At the DFT (r2SCAN) level, hexagonal Mn3Pb in P63/mmc shows an atomic volume of 18 Å³/atom.

At the HSE12s level, trigonal Co2AlSi2 in P-3m1 ((10-10) in-plane biaxial strain of +1.5%) shows a theoretical band gap of 0.0 eV.